Crystal & Symmetry & System & Method & Remark & Result \\
\hline
Nb6Zn7 & R-3m, #166 & dilute Hf dopant & r2SCAN & it replaces Nb; with a chemical potential of -0.09 eV for the replaced atom & enthalpy of dissolution of the solute from its elemental form -0.36 eV \\
L12 NiPt3 & Pm-3m & dilute Al solute & r2SCAN & it replaces Ni; with a chemical potential of -0.31 eV for the replaced atom & enthalpy of dissolution of the solute from its elemental form -2.70 eV \\
Cu2GeTe3 & Imm2 & dilute Mn solute & r2SCAN+rVV10 & it replaces Ge; with a chemical potential of -0.14 eV for the replaced atom & enthalpy of dissolution of the solute from its elemental form -0.94 eV \\
ε-TaN & P-62m, #189 & dilute Nb_Ta center & r2SCAN & with a chemical potential of -1.69 eV for the replaced atom & enthalpy of dissolution of the solute from its elemental form -1.68 eV \\
D019 Mn3Ge & - & dilute Pt dopant & r2SCAN & it replaces Ge; with a chemical potential of -0.48 eV for the replaced atom & enthalpy of dissolution of the solute from its elemental form -1.40 eV \\
sulphotsumoite (Bi3Te2S) & - & dilute Mg dopant & r2SCAN+rVV10 & it replaces Bi; with a chemical potential of 0.0 eV for the replaced atom & enthalpy of dissolution of the solute from its elemental form -1.92 eV \\
Ta4N5 & I4/m, #87 & dilute O_N center & r2SCAN & with a chemical potential of -1.02 eV for the replaced atom & enthalpy of dissolution of the solute from its elemental form -2.51 eV \\
ZrFe4P2 & P4_2/mnm, #136 & dilute Al dopant & r2SCAN & it replaces Fe; with a chemical potential of -0.03 eV for the replaced atom & enthalpy of dissolution of the solute from its elemental form 0.14 eV \\
TiCoAs & Pnma, #62 & dilute Cu dopant & r2SCAN & it replaces Co; with a chemical potential of -0.17 eV for the replaced atom & enthalpy of dissolution of the solute from its elemental form 0.70 eV \\
BaRu2Ge2 & Fddd, #70 & dilute Mg dopant & r2SCAN & it replaces Ba; with a chemical potential of -1.6 eV for the replaced atom & enthalpy of dissolution of the solute from its elemental form 0.73 eV \\
Ir3Se8 & R-3, #148 & dilute Si dopant & r2SCAN & it replaces Se; with a chemical potential of -0.08 eV for the replaced atom & enthalpy of dissolution of the solute from its elemental form -1.65 eV \\
EuCo2As2 & I4/mmm, #139 & dilute Al dopant & r2SCAN & it replaces As; with a chemical potential of -0.58 eV for the replaced atom & enthalpy of dissolution of the solute from its elemental form 0.33 eV \\
Ti5MoN6 & C2/m, #12 & dilute O_N center & r2SCAN & with a chemical potential of -1.09 eV for the replaced atom & enthalpy of dissolution of the solute from its elemental form -2.90 eV \\
MnP-type PdSi & Pnma & dilute As solute & r2SCAN & it replaces Si; with a chemical potential of 0.0 eV for the replaced atom & enthalpy of dissolution of the solute from its elemental form 0.66 eV \\
tetragonal Mo5Si3 & I4/mcm & dilute Mn solute & r2SCAN & it replaces Mo; with a chemical potential of -0.31 eV for the replaced atom & enthalpy of dissolution of the solute from its elemental form -0.23 eV \\
CaF2-type NiSi2 & - & dilute Se dopant & r2SCAN & it replaces Si; with a chemical potential of -0.1 eV for the replaced atom & enthalpy of dissolution of the solute from its elemental form 1.56 eV \\
ordered NiGe0.75Si0.25 & P2_1/m, #11 & dilute Au dopant & r2SCAN & it replaces Ni; with a chemical potential of -0.53 eV for the replaced atom & enthalpy of dissolution of the solute from its elemental form 0.88 eV \\
α-Zr & P63/mmc & dilute Cr solute & r2SCAN & it replaces Zr & enthalpy of dissolution of the solute from its elemental form 0.78 eV; solution energy E_sol at solute saturation 0.78 eV; volume change -7.4 Å³ per solute atom; impurity moment μ_imp 3.8 μ_B \\
YB12 & Fm-3m, #225 & dilute Sc_Y center & r2SCAN & with a chemical potential of -3.45 eV for the replaced atom & enthalpy of dissolution of the solute from its elemental form -2.91 eV \\
hexagonal TaSi2 & - & dilute La dopant & r2SCAN & it replaces Ta; with a chemical potential of -1.38 eV for the replaced atom & enthalpy of dissolution of the solute from its elemental form 3.04 eV \\
α-Co2Si & - & dilute P dopant & r2SCAN & it replaces Si; with a chemical potential of -0.96 eV for the replaced atom & enthalpy of dissolution of the solute from its elemental form -1.00 eV \\
ε-Ag3Sn & Pmmn, #59 & dilute Si dopant & r2SCAN & it replaces Sn; with a chemical potential of 0.0 eV for the replaced atom & enthalpy of dissolution of the solute from its elemental form 0.89 eV \\
cubic Laves phase LaNi2 & - & dilute Al dopant & r2SCAN & it replaces Ni; with a chemical potential of -0.3 eV for the replaced atom & enthalpy of dissolution of the solute from its elemental form -0.54 eV \\
BaIn4 & I4/mmm, #139 & dilute Cu dopant & r2SCAN & it replaces In; with a chemical potential of -0.3 eV for the replaced atom & enthalpy of dissolution of the solute from its elemental form 0.07 eV \\
Co2Ge & Pnma, #62 & dilute Ga dopant & r2SCAN & it replaces Ge; with a chemical potential of -0.21 eV for the replaced atom & enthalpy of dissolution of the solute from its elemental form -0.17 eV \\
Ir2Si & Pnma & dilute As solute & r2SCAN & it replaces Si; with a chemical potential of -1.7 eV for the replaced atom & enthalpy of dissolution of the solute from its elemental form 0.33 eV \\
ZrGe2 & Cmcm & dilute P solute & r2SCAN & it replaces Ge; with a chemical potential of -0.13 eV for the replaced atom & enthalpy of dissolution of the solute from its elemental form -0.24 eV \\
A7 Sb & - & dilute Ba dopant & r2SCAN+rVV10 & it replaces Sb & enthalpy of dissolution of the solute from its elemental form -1.11 eV; solution energy E_sol at solute saturation 1.67 eV; volume change 11.9 Å³ per solute atom \\
Y3NiIr2In3 & P-62m & dilute Sn solute & r2SCAN & it replaces In; with a chemical potential of -0.73 eV for the replaced atom & enthalpy of dissolution of the solute from its elemental form -1.03 eV \\
TiW7 & Im-3m, #229 & dilute Ta dopant & r2SCAN & it replaces Ti; with a chemical potential of -0.34 eV for the replaced atom & enthalpy of dissolution of the solute from its elemental form -0.40 eV \\
ordered Sn0.125Ge0.875 & P-43m, #215 & dilute Sr dopant & r2SCAN & it replaces Ge; with a chemical potential of 0.0 eV for the replaced atom & enthalpy of dissolution of the solute from its elemental form 1.30 eV \\
Ti2AlO & P6_3/mmc, #194 & dilute B_O center & r2SCAN & with a chemical potential of -5.28 eV for the replaced atom & enthalpy of dissolution of the solute from its elemental form -1.05 eV \\